First-principles data

With HSE06 ΔSCF on r2SCAN geometries, we obtain for a pair made of a N dopant on an O site and a Ta dopant on a Hf site in hafnium zirconate (space group No. 7) (polar orthorhombic phase, Hf and Zr in alternate (001) planes, charge -2, on the O site with 2 Hf at 2.13 to 2.25 Å and 2 Zr at 2.13 to 2.26 Å, atom: Ta with 1 N at 1.98 Å and 5 O at 2.06 to 2.23 Å, part of the defect) (remark: such values missed their lab check, which had only other elements; the frozen core may make Ta's shifts 10 to 20% too large) a Ta 4f binding energy minus that of tantalum substituting for hafnium in charge state +1 of -3.37 eV.
With HSE06 ΔSCF on r2SCAN geometries, we obtain for a pair made of a Ta dopant on a Zr site and an O vacancy in monoclinic zirconium oxide (space group No. 14) (charge -1, on the O site with 4 Zr at 2.15 to 2.27 Å, atom: Ta with 6 O at 2.01 to 2.22 Å, part of the defect) (remark: such values missed their lab check, which had only other elements; the frozen core may make Ta's shifts 10 to 20% too large) a Ta 4f binding energy minus that of tantalum substituting for zirconium in charge state +1 of -3.61 eV.